Computed values

Crystal & Symmetry & System & Theory & Work function [eV] \\
\hline
MgY$_{2}$Ag intermetallic & P4/mmm, tetragonal & (110) face, d$_{slab}$ = 13.0 Å & HSE06 & 3.51 \\
Y$_{3}$Zn$_{2}$Al$_{3}$ intermetallic & Cmcm, orthorhombic & (010) face, d$_{slab}$ = 10.5 Å & HSEsol & 3.33 \\
W$_{8}$Ru intermetallic & I4/mmm, tetragonal & (110) face, d$_{slab}$ = 13.3 Å & HSE06 & 5.14 \\
La$_{4}$CuZn intermetallic & P4/mmm, tetragonal & (110) face, d$_{slab}$ = 10.5 Å & HSE12 & 2.74 \\